Calculated properties

[PBEsol on r²SCAN geometries] Hf1 O2, oxygen recoil atom, monoclinic baddeleyite, a < b < c, β = 99°, PKA site CN = 4 (Hf), N = 192 atoms, T = 0 K, recoil angle ≈ 3° to [100] and 61° to a bonded neighbor's direction, O atom 2.8 Å ahead at impact parameter 1.1 Å, E_PKA = 42.8 eV, one MD run (remark: not checked against measurements): maximum potential energy along the trajectory relative to the perfect crystal = 28.58 eV
[r²SCAN molecular dynamics] GaSb (space group F-43m), recoiling Sb atom, bonded to 4 Ga, 144-atom cell at 0 K, kicked along [0.75 0.4 1], 54° from pointing at a bonded neighbour, on a line that passes 1.4 Å from the Sb atom 4.1 Å ahead, one trajectory after a recoil of 13.1 eV: potential energy relative to the perfect crystal at 7.68 fs = 0.47 eV, potential energy relative to the perfect crystal at 10.19 fs = 0.77 eV, potential energy relative to the perfect crystal at 15.32 fs = 1.48 eV, potential energy relative to the perfect crystal at 23.34 fs = 2.46 eV, potential energy relative to the perfect crystal at 34.66 fs = 3.26 eV, potential energy relative to the perfect crystal at 53.19 fs = 5.47 eV
[r²SCAN molecular dynamics] C1 Si1 (space group P63mc), silicon recoil atom, 4H phase, one MD run in a 192-atom cell at 0 K, primary knock-on atom at one of the nonequivalent lattice sites with 4 carbon neighbours, launched with 61.6 eV roughly 3° from [0001] and 3° from head-on with a bonded atom, its line of flight missing the carbon atom 1.9 Å ahead by 0.1 Å: potential energy relative to the perfect crystal at 414.27 fs = 17.00 eV, potential energy relative to the perfect crystal at 621.47 fs = 13.34 eV
[r²SCAN molecular dynamics] Ga1 N1 (space group P63mc), gallium recoil atom, wurtzite phase, primary knock-on atom with 4 N nearest neighbors, 192-atom simulation cell, T = 0 K, initial velocity along [0.91 -0.22 -0.69 -1], 48° from the vector to a nearest neighbor, aimed 0.9 Å wide of the N atom 4.5 Å ahead, one 29.7 eV recoil event: potential energy relative to the perfect crystal at 6.21 fs = 2.45 eV, potential energy relative to the perfect crystal at 8.72 fs = 3.95 eV, potential energy relative to the perfect crystal at 11.3 fs = 5.14 eV, potential energy relative to the perfect crystal at 18.16 fs = 8.53 eV, potential energy relative to the perfect crystal at 25.73 fs = 11.91 eV, potential energy relative to the perfect crystal at 38.07 fs = 13.86 eV
[RPBE on r²SCAN geometries] Sb2 Te3, tellurium recoil atom, tetradymite structure, site with 3 Sb neighbours, 140 atoms, T = 0 K, r2SCAN+rVV10 lattice, knock-on along [-1 0.34 0.66 -0.45] at 100° to the closest bond direction, path passing 1.7 Å from the Te atom 3.5 Å ahead, one run, E_PKA = 17.2 eV (remark: not checked against measurements): maximum potential energy along the trajectory relative to the perfect crystal = 12.04 eV